Computed values

Task: estimate the r2SCAN meta-GGA result for cubic NbRhIrZn in F-43m.
Answer: reflectance dip wavelength 520 nm and reflectance at the local minimum of the reflection spectrum 45 %

Task: estimate the HSE06 hybrid DFT result for Co2O3F in Cmce.
Answer: max. abs. magnetic moment per Co atom (within atomic spheres) 2.97 μB, max. abs. magnetic moment per O atom (within atomic spheres) 0.15 μB and max. abs. magnetic moment per F atom (within atomic spheres) 0.15 μB

Task: estimate the r²SCAN shifted to the HSE06 gap result for AcOsH5 in Cmcm.
Answer: real part of the refractive index for E ∥ a at 589 nm 2.55, refractive index n_b at 589 nm 2.57 and n (E ∥ c, λ = 589 nm) 3.05

Task: estimate the r2SCAN meta-GGA result for Co4Zn5 in I4/mmm (remark: metallic, and in good metals electrons carry most of the heat).
Answer: bulk/shear modulus ratio 2.23, longitudinal acoustic velocity 5.11 km s⁻¹, shear wave velocity 2.70 km s⁻¹, average acoustic velocity 3.02 km s⁻¹, Debye temperature 390 K and minimum lattice thermal conductivity 1.1 W/mK

Q: What does r2SCAN meta-GGA give for hexagonal Ca3PtSn3Ge2 in P-62m (remark: metallic, and in good metals electrons carry most of the heat)?
A: The bulk/shear modulus ratio is 3.81, the longitudinal acoustic velocity is 3.64 km s⁻¹, the shear wave velocity is 1.61 km s⁻¹, the average acoustic velocity is 1.81 km s⁻¹, the Debye temperature is 188 K and the minimum lattice thermal conductivity is 0.46 W/mK.

Task: estimate the HSE06 hybrid DFT result for LiGe2VO6 in P21/c.
Answer: calculated E_g^dir 3.32 eV

Q: What does r2SCAN meta-GGA give for Mn2NbAl in Fm-3m?
A: The partial DOS of Mn 3d states at E_F per eV and Mn atom is 0.76, the partial DOS of Nb 4d states at E_F per eV and Nb atom is 0.71 and the partial DOS of Al 3p states at E_F per eV and Al atom is 0.31.

Q: What does r²SCAN+rVV10 give for triclinic ZnGeF4 in P-1?
A: The elastic constant C11 is 62.9 GPa, the elastic constant C12 is 29.6 GPa, the elastic constant C13 is 11.7 GPa, the elastic constant C22 is 75.0 GPa, the elastic constant C23 is 21.1 GPa and the elastic constant C33 is 42.8 GPa.

Task: estimate the r2SCAN meta-GGA result for CaTa6Sn6 in P6/mmm.
Answer: free-carrier plasma energy without interband screening 2.76 eV, minimum unscreened ħω_p over polarizations 1.94 eV, energy of the lowest plasmon mode 17.08 eV, percentage of solar radiation absorbed by an opaque slab 45 %, daylight transmittance of a 10 nm film 27 % and spectral width of the indefinite-permittivity range 0.00 eV

Task: estimate the r2SCAN meta-GGA result for tetragonal Hf2Ti4In2N in I4/mmm.
Answer: mean atomic volume 17 A^3/atom

Q: What does r²SCAN+rVV10 give for rhombohedral ScI3 in R-3?
A: The average atomic basin volume of scandium from Bader analysis is 11.3 Å³ and the average atomic basin volume of iodine from Bader analysis is 46.6 Å³.

Task: estimate the r2SCAN meta-GGA result for tetragonal Cs2AgCdF6 in I4/mmm.
Answer: energy above the ground-state hull 24 meV/atom, crystal binding energy relative to isolated atoms 3.44 eV per atom and density ρ 5.51 g/cm3